Calculated properties

formula; symmetry; case; functional; unpaired electron number in the q = 0 state; unpaired electron number in the q = -1 state; unpaired electron number in the q = -2 state
ordered Hf0.5Zr0.5O2; P21; point defect Ba_{Hf}, an ordered alloy; r2SCAN; 0.0; 1; 0.0